DFT results

At the QSGW level, ZrPtS₂Se₂ (P3m1) (at the lattice parameters of TiPtS₂Se₂) shows a calculated band gap of 0.70 eV.